Simulation summary

Crystal; Space group; System; Theory; Remark; Result
SiO₂; -; knocked-on silicon atom, α-quartz structure, bonded to 4 O, 180-atom cell at 0 K, kicked along [0.27 -1 0.73 -0.64], 49° from pointing at a bonded neighbour, on a line that passes 1.2 Å from the O atom 3.3 Å ahead; r2SCAN molecular dynamics; -; "farthest excursion of the struck atom (after a recoil of 11.9 eV) 1.61 Å; farthest excursion of the struck atom (after a recoil of 14.3 eV) 1.83 Å; farthest excursion of the struck atom (after a recoil of 17.2 eV) 2.07 Å; farthest excursion of the struck atom (after a recoil of 20.6 eV) 2.34 Å; farthest excursion of the struck atom (after a recoil of 24.8 eV) 2.71 Å; farthest excursion of the struck atom (after a recoil of 29.7 eV) 3.21 Å"
N DB with two Si back bonds near the Si₃N₄/(001) Si interface; -; 1.6 Å into the amorphous Si3N4 from interface 2, total charge -1, reaction: N-H → bare N + H in a nearby bond; r2SCAN; "one path at one site in one model; the bonds that change differ from those named; the products have a lower arrangement; not checked against measurements"; energy of the final state relative to the neutral passivated site alone and an electron at the conduction edge of Si 2.55 eV
TiC; Fm-3m; O trapped at a vacancy of Ti, O next to 5 Ti and 2 C, host C displaced off the lattice sites, including the vacancy's formation, O taken from O2 gas, removed Ti referred to the pure element; PBEsol on rescaled r2SCAN geometries; not checked against measurements; "solution energy (without zero-point energy) 0.96 eV; solution energy (with zero-point energy from r2SCAN) 0.99 eV"
4H-SiC; -; Si_{C}–Mg_{Si} complex, on the quasi-cubic site of C and the quasi-cubic site of Si, net spin 0 μB at charge 0 and 1 μB at charge -1; HISS; such values missed their lab check; "vertical emission energy if radiative (electron capture at charge 0) 1.64 eV; vertical photoionization energy (electron release from charge -1) 2.44 eV; vertical emission energy if radiative (hole capture at charge -1) 1.24 eV; vertical photoionization energy (hole release from charge 0) 2.04 eV"
bare (111)-oriented iridium surface; -; Sn atom (bonded to Ir of the surface) of intact adsorbed SnCl4, coverage 0.98 per nm²; RPBE ΔSCF on r2SCAN+rVV10 geometries; "not checked against measurements; partly dissociated, with a bond stretched by over 18%; at best metastable, as a reacted form is lower"; core-level Sn 3d5/2 binding-energy shift (relative to Sn bonded to 4 Cl in gaseous SnCl4, after adding the adsorbate-free surface's work function) -4.12 eV
fluorinated m-HfO₂(-111) at a coverage of 18.3 F atoms nm⁻²; -; "surface Hf atom (bonded to 7 O and F; 5.5 Å below the adsorbate-free surface's top heavy atom) beside intact adsorbed AlMe3, coverage 0.76 per nm²"; HSE06 ΔSCF on r2SCAN+rVV10 geometries; "its lab check passed, but had no case like this; the surface is metastable, as it has a lower form; partly dissociated, with a bond stretched by over 18%; its calibration, in a metal, may not carry over; at best metastable, as a reacted form is lower; a bond of the surface opens; less sure for a transition metal in a compound"; core-level Hf 4f7/2 binding energy (from the vacuum level of the adsorbate-free surface, calibrated to one measured line) 23.94 eV
the reaction HCHO* → HCO* + H* on Mo(110) precovered with 10.7 O per nm²; -; 1.12 nm² cell; harmonic transition-state theory on r2SCAN+rVV10//rev-vdW-DF2; "the same calculation in rev-vdW-DF2 missed its lab check on clean surfaces' barriers; the layer rearranges into a lower form than its reference; the layer has a lower arrangement that the search missed"; log10 of the backward rate constant in s⁻¹ (300 °C, per site at unit coverages) 3.2
body-centered cubic W; -; V_{W}–Ni_{W} complex, in the lowest form on its migration path; RPBE; the same calculation in PBEsol missed its lab check; "lowest principal value of the elastic dipole (positive if it expands the crystal) -17.1 eV; middle principal value of the elastic dipole (positive if it expands the crystal) -16.8 eV; highest principal value of the elastic dipole (positive if it expands the crystal) -16.8 eV"